Calculated properties

Task: estimate the DFT (PBEsol) result for the (0001) surface of D019 Ti3Ga (P63/mmc) (16.1 Å film).
Answer: work function 4.18 eV

Q: What does DFT-LDA give for a (110)-oriented slab of Ni1 Zn1 (around 12 Å in thickness)?
A: The work function is 4.16 eV.

Q: What does DFT (PBEsol) give for the In1 La1 Rh2 Sb1 (100) surface (I4mm) (t_film = 4.4 Å)?
A: The work function is 4.06 eV.

Q: What does DFT-LDA give for a (0001)-oriented slab of Si2 V1 (around 10 Å in thickness) (remark: doubtful)?
A: The work function is 4.37 eV.

Q: What does DFT (PBE) give for the Mn1 Ni1 Te2 (101̄0) surface (P3̄m1) (t_film = 13.9 Å)?
A: The work function is 4.62 eV.

Measurements on Ru (P63/mmc) find a work function of 5.52 eV ((001) face, macroscopic work function).
Task: estimate the r2SCAN meta-GGA result for the Ru (001) surface (Fm3̄m) (t_film = 16.9 Å).
Answer: work function 4.88 eV

In the lab, TaAl3 (phase not stated) shows a work function of 3 eV (1500 K, approximate).
Q: What does DFT (PBE) give for the (100) surface of D022 TaAl3 (I4/mmm) (7.7 Å film)?
A: The work function is 4.35 eV.

Experiment gives C1 Mo2 (phase not stated) a work function of 4.74 eV.
Q: What does DFT (PBE) give for the C1 Mo2 (001) surface (Pbcn) (t_film = 5.2 Å)?
A: The work function is 4.15 eV.